bare α-Al2O3 (0001) substrate, Cl atom (bonded to Ta, and to Al of the surface; one of 3 alike) of intact adsorbed TaCl5, adsorbate coverage of 0.73 per nm²
functional: PBEsol ΔSCF on r2SCAN+rVV10 geometries
remark: not checked against measurements
Cl 2p3/2 BE relative to that of Cl bound to Ta in TaCl5 vapor (2.32 Å from the adjacent heavy atom): -0.81 eV

bare Ru(0001), Cl atom (bonded to Al, and to Ru of the surface) of intact adsorbed AlMe2Cl, coverage 0.99 per nm²
functional: RPBE ΔSCF on r2SCAN+rVV10 geometries
remark: not checked against measurements; at best metastable, as a reacted form is lower
core-level Cl 2p3/2 binding-energy shift (relative to Cl bonded to Al in gaseous AlMe2Cl, after adding the adsorbate-free surface's work function): -1.45 eV

α-cristobalite SiO2(101) with 4.9 F per nm², Cl atom (bonded to Zr; one of 4 alike) of intact adsorbed ZrCl4, coverage 0.61 per nm²
functional: HSE06 ΔSCF on r2SCAN+rVV10 geometries
remark: not checked against measurements
Cl 2p3/2 core-level shift (CLS) from the line of Cl bound to Zr in gas-phase ZrCl4: -0.79 eV